Computed values

r2SCAN meta-GGA run on ErAu3 (Pmmn, orthorhombic) finished: mean Bader basin volume (Er) = 14.0 Å³, mean Bader basin volume (Au) = 21.1 Å³
r2SCAN meta-GGA run on TaNb2In (Cmmm, orthorhombic) finished: permittivity at 633 nm (ε1) = 0.96, permittivity at 633 nm (ε2) = 22
r2SCAN meta-GGA run on NaZn2GaS4 (I-42m, tetragonal) finished: hole mass (in the ab plane) = 1.2 m_e, hole mass (along c) = 0.92 m_e
r²SCAN+U+rVV10 run on VCl3·6H2O (P2_1/c, monoclinic) finished: site moments (V) = 1.55 μB